Task: estimate the r2SCAN meta-GGA result for Al1 Fe8 Ta1 Zr2 [R3m].
Answer: sizes of spin moments (with spin-orbit coupling, Zr) 0.56 μB, sizes of spin moments (with spin-orbit coupling, Ta) 0.71 μB and net spin moment (with spin-orbit coupling) 15.25 μB per formula unit

Q: What does r2SCAN+rVV10 give for CsLiSbCl6 [P312]?
A: The sizes of spin moments (with spin-orbit coupling, Sb) is 0.19 μB.

Task: estimate the r2SCAN meta-GGA result for FePt5Cu2 [I4/mmm].
Answer: sizes of spin moments (with spin-orbit coupling, Fe) 3.54 μB and net spin moment (with spin-orbit coupling) 5.13 μB per formula unit

Task: estimate the r2SCAN+U result for Fe1 O8 P2 Tl1 [I-4m2].
Answer: sizes of spin moments (with spin-orbit coupling, Fe) 4.16 μB

Q: What does r2SCAN meta-GGA give for Mn2 Pt5 Zn1 [Pbam]?
A: The sizes of spin moments (with spin-orbit coupling, Mn) is 4.04 μB, the sizes of spin moments (with spin-orbit coupling, Pt) is 0.16 μB and the net spin moment (with spin-orbit coupling) is 8.83 μB per formula unit.

Task: estimate the r2SCAN meta-GGA result for Au8 Cu2 Ni1 [C2/m].
Answer: sizes of spin moments (with spin-orbit coupling, Ni) 0.30 μB

Q: What does r2SCAN+rVV10 give for S2 Se2 V1 W1 [P-6m2]?
A: The sizes of spin moments (with spin-orbit coupling, V) is 0.98 μB and the net spin moment (with spin-orbit coupling) is 1.00 μB per formula unit.

Q: What does r2SCAN+rVV10 give for Cl3 Cu1 I1 Tl2 [Immm]?
A: The sizes of spin moments (with spin-orbit coupling, Cu) is 0.46 μB.

Task: estimate the r2SCAN meta-GGA result for CrNpOS2 [C2/m].
Answer: sizes of spin moments (with spin-orbit coupling, Np) 3.12 μB and net spin moment (with spin-orbit coupling) 3.87 μB per formula unit

Task: estimate the r2SCAN meta-GGA result for Al1 Ni1 Pt4 [Cmmm].
Answer: sizes of spin moments (with spin-orbit coupling, Ni) 0.86 μB and net spin moment (with spin-orbit coupling) 1.20 μB per formula unit

Q: What does r2SCAN meta-GGA give for Ce1 La1 O2 Te1 [I4mm]?
A: The sizes of spin moments (with spin-orbit coupling, Ce) is 0.91 μB and the net spin moment (with spin-orbit coupling) is 0.99 μB per formula unit.

Q: What does r2SCAN meta-GGA give for Ti3FeIr2Ga2Al [Amm2]?
A: The sizes of spin moments (with spin-orbit coupling, Fe) is 2.18 μB and the net spin moment (with spin-orbit coupling) is 1.81 μB per formula unit.